Computed values

Crystal; Case; Method; Remark; Result
amorphous In-Ga mixed oxide with a molar In-to-Ga ratio of 1:5; "O atom (bonded to 1 In and 2 Ga; 3.79 Å from the defect) at interstitial H (charge -1; as H on metal; nearest metals Ga at 1.7 Å, In at 1.8 Å, Ga at 2.3 Å, In at 2.8 Å and Ga at 3.6 Å)"; LAK on r2SCAN geometries; "such values missed their lab check; a learned potential made the glass; usually not the lowest form at this charge"; oxygen-17 quadrupolar coupling C_Q 5.65 MHz
amorphous oxide with a metal composition of In:Ga:Zn = 2:1:3; "O atom (bonded to 1 In, 1 Ga and 1 Zn; 2.66 Å from the defect) at interstitial H (charge -1; as H on metal; nearest metals Zn at 1.6 Å, Zn at 1.7 Å, Zn at 2.8 Å, Zn at 2.8 Å and Ga at 3.0 Å)"; HSE06 on r2SCAN geometries; "such values missed their lab check; a learned potential made the glass; usually not the lowest form at this charge"; oxygen-17 quadrupolar coupling C_Q 5.24 MHz
amorphous In-Zn oxide (In:Zn = 1:3); "O atom (of a hydroxyl; neighbours Zn at 1.97 Å (which has 5 O), Zn at 2.00 Å (4 O), Zn at 2.02 Å (4 O); H at 1.000 Å; 1.0 Å from the defect) at interstitial H (charge -1; as a hydroxyl; nearest metals Zn at 2.2 Å, Zn at 2.4 Å, Zn at 2.5 Å, Zn at 2.5 Å and Zn at 2.6 Å)"; r2SCAN; "such values missed their lab check; a learned potential made the glass; it may ionize in a larger cell; metals trap two of the electrons, and in HSE06 such forms are almost never as stable as charge +1"; "oxygen-17 quadrupolar coupling C_Q -4.18 MHz; quadrupole asymmetry parameter η 0.11"
amorphous oxide with a metal composition of In:Ga:Zn = 1:4:1; "O atom (bonded to 3 Ga; 3.46 Å from the defect) at interstitial H (charge -1; as a hydroxyl; nearest metals Ga at 2.4 Å, Ga at 2.4 Å, Ga at 2.5 Å, In at 2.6 Å and Ga at 2.8 Å)"; r2SCAN; "such values missed their lab check; a learned potential made the glass; metals trap two of the electrons, and in HSE06 such forms are almost never as stable as charge +1; includes a lasting rearrangement of the glass"; "oxygen-17 quadrupolar coupling C_Q 6.24 MHz; quadrupole asymmetry parameter η 0.25"
amorphous oxide with a metal composition of In:Ga:Zn = 1:3:6; "O atom (bonded to 2 Ga and 1 Zn; to 2 Ga and 2 Zn without the defect; 2.92 Å from the defect) at an O vacancy with one H 3.7 Å away (charge -1; as H on metal; the missing O was bonded to 1 Ga and 3 Zn; the metals nearest to the vacant site are Ga at 1.3 Å, Ga at 1.7 Å, Zn at 2.3 Å, Zn at 3.3 Å and Zn at 3.4 Å)"; LAK on r2SCAN geometries; "such values missed their lab check; a learned potential made the glass; metals trap two of the electrons, and in HSE06 such forms are almost never as stable as charge +1"; oxygen-17 quadrupolar coupling C_Q 4.77 MHz
amorphous oxide with a metal composition of In:Ga:Zn = 3:2:1; O atom (bonded to 2 Ga and 1 Zn at 1.83 to 1.96 Å), pristine structure from quench run 5; r2SCAN with semicore states; "such values missed their lab check; a learned potential made the glass"; oxygen-17 quadrupolar coupling C_Q 4.10 MHz
amorphous oxide with a metal composition of In:Ga:Zn = 1:2:1; "O atom (bonded to 4 In; 3.43 Å from the defect) at interstitial H (charge +1; as a hydroxyl; nearest metals Zn at 2.4 Å, Ga at 2.4 Å, In at 2.6 Å, In at 2.6 Å and In at 2.7 Å)"; LAK on r2SCAN geometries; "such values missed their lab check; a learned potential made the glass"; oxygen-17 quadrupolar coupling C_Q -2.11 MHz
Ga2O3 with an amorphous structure; "O atom (bonded to 3 Ga; 2.82 Å from the defect) at interstitial H (charge +1; as a hydroxyl; nearest metals Ga at 2.4 Å, Ga at 2.7 Å, Ga at 3.1 Å, Ga at 3.3 Å and Ga at 3.3 Å)"; HSE06 on r2SCAN geometries; "such values missed their lab check; a learned potential made the glass"; oxygen-17 quadrupolar coupling C_Q 6.44 MHz
amorphous In-Zn mixed oxide with a molar In-to-Zn ratio of 1:5; "O atom (bonded to 1 In and 3 Zn; 3.01 Å from the defect) at interstitial H (charge +1; as a hydroxyl; nearest metals Zn at 2.2 Å, Zn at 2.4 Å, Zn at 2.6 Å, Zn at 2.7 Å and In at 2.8 Å)"; r2SCAN; "such values missed their lab check; a learned potential made the glass"; "oxygen-17 quadrupolar coupling C_Q -1.53 MHz; quadrupole asymmetry parameter η 0.72"
amorphous Ga-Zn mixed oxide with a molar Ga-to-Zn ratio of 1:1; "O atom (bonded to 3 Ga; 3.87 Å from the defect) at interstitial H (charge -1; as a hydroxyl; nearest metals Zn at 2.5 Å, Ga at 2.5 Å, Zn at 2.5 Å, Ga at 2.6 Å and Ga at 3.0 Å)"; r2SCAN; "such values missed their lab check; a learned potential made the glass; metals trap two of the electrons; includes a lasting rearrangement of the glass"; "oxygen-17 quadrupolar coupling C_Q 4.82 MHz; quadrupole asymmetry parameter η 0.72"
amorphous Ga-Zn mixed oxide with a molar Ga-to-Zn ratio of 5:1; "O atom (bonded to 3 Ga; 2.37 Å from the defect) at interstitial H (charge +1; as a hydroxyl; nearest metals Ga at 2.4 Å, Ga at 2.5 Å, Ga at 2.9 Å, Ga at 3.0 Å and Ga at 3.0 Å)"; LAK on r2SCAN geometries; "such values missed their lab check; a learned potential made the glass"; oxygen-17 quadrupolar coupling C_Q 3.15 MHz
amorphous Ga-Zn mixed oxide with a molar Ga-to-Zn ratio of 1:2; "O atom (bonded to 1 Ga and 3 Zn; 2.68 Å from the defect) at an O vacancy holding one H (charge +1; as H on metal; the missing O was bonded to 3 Ga; nearest metals Ga at 1.8 Å, Ga at 1.9 Å, Ga at 2.5 Å, Zn at 3.4 Å and Zn at 3.6 Å)"; HSE06 on r2SCAN geometries; "such values missed their lab check; a learned potential made the glass; includes a lasting rearrangement of the glass"; oxygen-17 quadrupolar coupling C_Q -2.65 MHz
amorphous In-Zn mixed oxide with a molar In-to-Zn ratio of 5:1; O atom (bonded to 4 In at 2.09 to 2.24 Å), pristine structure from quench run 7; LAK on r2SCAN geometries; "such values missed their lab check; a learned potential made the glass"; oxygen-17 quadrupolar coupling C_Q 3.01 MHz
amorphous In-Ga mixed oxide with a molar In-to-Ga ratio of 1:1; "O atom (bonded to 3 In and 1 Ga; 2.86 Å from the defect) at an O vacancy holding two H (charge 0; as two H on metals; the missing O was bonded to 2 In and 1 Ga; nearest metals Ga at 1.7 Å, In at 2.2 Å, In at 2.2 Å, In at 3.6 Å and Ga at 3.7 Å)"; LAK on r2SCAN geometries; "such values missed their lab check; a learned potential made the glass"; oxygen-17 quadrupolar coupling C_Q 1.40 MHz
amorphous In-Zn mixed oxide with a molar In-to-Zn ratio of 1:2; O atom (bonded to 2 In and 2 Zn at 1.94 to 2.49 Å), pristine structure from quench run 3; r2SCAN with semicore states; "such values missed their lab check; a learned potential made the glass; the sign means little, as η is near 1"; oxygen-17 quadrupolar coupling C_Q 1.33 MHz
amorphous In-Zn oxide (In:Zn = 2:1); "O atom (bonded to 3 In; 3.15 Å from the defect) at an O vacancy holding one H (charge -1; as H on metal; the missing O was bonded to 3 In; nearest metals In at 1.7 Å, In at 1.9 Å, In at 2.2 Å, In at 3.3 Å and In at 3.7 Å)"; HSE06 on r2SCAN geometries; "such values missed their lab check; a learned potential made the glass; it may ionize in a larger cell; metals trap two of the electrons, and in HSE06 such forms are almost never as stable as charge +1"; oxygen-17 quadrupolar coupling C_Q 4.59 MHz
amorphous In-Zn mixed oxide with a molar In-to-Zn ratio of 1:1; O atom (bonded to 1 In and 2 Zn at 1.92 to 2.04 Å), pristine structure from quench run 7; LAK on r2SCAN geometries; "such values missed their lab check; a learned potential made the glass"; oxygen-17 quadrupolar coupling C_Q 5.97 MHz
a-InGaZnO4 cooled at a rate of 3 × 10¹² K/s; "O atom (bonded to 1 In, 1 Ga and 1 Zn; 3.67 Å from the defect) at an O vacancy with one H 2.3 Å away (charge -1; as H on metal; the missing O was bonded to 2 In and 1 Ga; the metals nearest to the vacant site are Ga at 1.4 Å, In at 1.8 Å, In at 2.2 Å, Ga at 3.3 Å and Zn at 3.5 Å)"; LAK on r2SCAN geometries; "such values missed their lab check; a learned potential made the glass; metals trap two of the electrons, and in HSE06 such forms are almost never as stable as charge +1"; oxygen-17 quadrupolar coupling C_Q 5.35 MHz
amorphous In-Ga mixed oxide with a molar In-to-Ga ratio of 3:1; "O atom (bonded to 2 In and 1 Ga; 3.51 Å from the defect) at an O vacancy with one H 3.7 Å away (charge -1; as H on metal; the missing O was bonded to 2 In and 1 Ga; the metals nearest to the vacant site are In at 2.0 Å, In at 2.0 Å, In at 3.4 Å, In at 3.4 Å and In at 3.5 Å)"; LAK on r2SCAN geometries; "such values missed their lab check; a learned potential made the glass; metals trap two of the electrons, and in HSE06 such forms are almost never as stable as charge +1"; oxygen-17 quadrupolar coupling C_Q 4.59 MHz
amorphous oxide with a metal composition of In:Ga:Zn = 10:1:1; O atom (bonded to 3 In and 1 Zn at 2.07 to 2.27 Å), pristine structure from quench run 7; LAK on r2SCAN geometries; "such values missed their lab check; a learned potential made the glass"; oxygen-17 quadrupolar coupling C_Q 2.79 MHz
amorphous In-Ga mixed oxide with a molar In-to-Ga ratio of 2:1; "O atom (bonded to 3 In; 1.67 Å from the defect) at interstitial H (charge +1; as a hydroxyl; nearest metals In at 2.3 Å, In at 2.6 Å, In at 2.7 Å, In at 2.7 Å and Ga at 3.0 Å)"; r2SCAN; "such values missed their lab check; a learned potential made the glass"; "oxygen-17 quadrupolar coupling C_Q 4.46 MHz; quadrupole asymmetry parameter η 0.27"
amorphous oxide with a metal composition of In:Ga:Zn = 2:1:2; "O atom (bonded to 2 In and 1 Zn; 3.48 Å from the defect) at interstitial H (charge +1; as a hydroxyl; nearest metals Zn at 2.4 Å, In at 2.7 Å, In at 2.7 Å, In at 2.8 Å and Zn at 2.9 Å)"; LAK on r2SCAN geometries; "such values missed their lab check; a learned potential made the glass"; oxygen-17 quadrupolar coupling C_Q 4.23 MHz
amorphous oxide with a metal composition of In:Ga:Zn = 4:1:1; "O atom (bonded to 2 In and 1 Ga; 3.09 Å from the defect) at an O vacancy with one H 4.2 Å away (charge -1; as H on metal; the missing O was bonded to 1 In and 2 Ga; the metals nearest to the vacant site are Zn at 1.7 Å, In at 1.8 Å, In at 2.3 Å, In at 2.4 Å and Ga at 3.5 Å)"; r2SCAN; "such values missed their lab check; a learned potential made the glass; metals trap two of the electrons, and in HSE06 such forms are almost never as stable as charge +1"; "oxygen-17 quadrupolar coupling C_Q 3.75 MHz; quadrupole asymmetry parameter η 0.81"
amorphous In-Ga mixed oxide with a molar In-to-Ga ratio of 1:2; O atom (bonded to 1 In and 2 Ga at 1.81 to 2.06 Å), pristine structure from quench run 7; r2SCAN with semicore states; "such values missed their lab check; a learned potential made the glass"; oxygen-17 quadrupolar coupling C_Q 5.39 MHz